MgLiH3 in R3c, rhombohedral, under +1.5% shear between [11-20] and [1-100] by PBEsol (remark: without LO-TO splitting) => ω_max(Γ) 1374 cm-1
PbCoRuO6 in P312, trigonal by HSE06 (remark: doubtful; without LO-TO splitting) => ω_max(Γ) 733 cm-1
ordered Mg0.75Zn0.25Se in R-3m, rhombohedral by MACE-MPA-0 (machine-learned potential) (remark: without LO-TO splitting) => ω_max(Γ) 321 cm-1
NiSi2 in Fm-3m, -2.25% biaxial strain in the (110) plane, other dimensions held by CHGNet 0.3.0 (machine-learned potential) (remark: without LO-TO splitting) => ω_max(Γ) 331 cm-1
InZnNO in Pmc21, orthorhombic by SevenNet-l3i5 (machine-learned potential) (remark: without LO-TO splitting) => ω_max(Γ) 562 cm-1
AlFe2Zr2 in Immm, orthorhombic, -1.5% [100] uniaxial strain by HSE12 (remark: without LO-TO splitting) => ω_max(Γ) 337 cm-1
Ti3C2N in P-3m1 by SevenNet-l3i5 (machine-learned potential) (remark: without LO-TO splitting) => ω_max(Γ) 662 cm-1
AuCuLu10 in I4/mmm, tetragonal, -1.2% [001] uniaxial strain by PBEsol (remark: without LO-TO splitting) => ω_max(Γ) 117 cm-1
PdSn in Cmcm by SevenNet-l3i5 (machine-learned potential) (remark: without LO-TO splitting) => ω_max(Γ) 139 cm-1
Sn2PbZnP3Sb in P1, triclinic, +0.5% isotropic strain within the (100) plane by PBEsol (remark: without LO-TO splitting) => ω_max(Γ) 328 cm-1
NbCsO3 in R3m, rhombohedral, at the lattice parameters of TlNbO3 by MACE-MPA-0 (machine-learned potential) (remark: without LO-TO splitting) => ω_max(Γ) 581 cm-1
Lu2InSn3O6 in C2/m by PBEsol (remark: without LO-TO splitting) => ω_max(Γ) 549 cm-1
Ca2PBr in R-3m, rhombohedral by PET-OMAD-S (machine-learned potential) (remark: without LO-TO splitting) => ω_max(Γ) 263 cm-1
Y2HfN3 in I4/mmm by PBEsol (remark: without LO-TO splitting) => ω_max(Γ) 563 cm-1
Al2GaP2Sb in I-4m2, tetragonal by PBEsol (remark: without LO-TO splitting) => ω_max(Γ) 413 cm-1
CuSiO3 in Pmma, orthorhombic, ε_biax = +1% in the (001) plane, all other strains zero by rVV10 (remark: not the ground state; without LO-TO splitting) => ω_max(Γ) 1017 cm-1
AlInS3 in Cmc21, orthorhombic by SevenNet-l3i5+D3(BJ) (machine-learned potential) (remark: without LO-TO splitting) => ω_max(Γ) 457 cm-1
TaSr2RbO5 in Immm, orthorhombic by r2SCAN (remark: without LO-TO splitting) => ω_max(Γ) 707 cm-1
Ag2Al in Cmmm by PET-MAD-S 1.6 (machine-learned potential) (remark: without LO-TO splitting) => ω_max(Γ) 235 cm-1
W2Co3Al in Cmmm by HSE06 (remark: without LO-TO splitting) => ω_max(Γ) 453 cm-1
Cd2Au2YMg in P-3m1, trigonal, +0.5% isotropic strain within the (0001) plane by PBEsol (remark: without LO-TO splitting) => ω_max(Γ) 240 cm-1
PbCsBr3 in Cmcm, orthorhombic, +2.4% isotropic strain within the (010) plane by PBEsol (remark: without LO-TO splitting) => ω_max(Γ) 137 cm-1
Ta5Si in R-3m, rhombohedral by HISS (remark: doubtful: the cells may differ in a second way, such as a distortion that only some of them made, so their differences needn't come from the stated change; without LO-TO splitting) => ω_max(Γ) 518 cm-1
CaGe3S4 in Pm, monoclinic by rVV10 (remark: without LO-TO splitting) => ω_max(Γ) 267 cm-1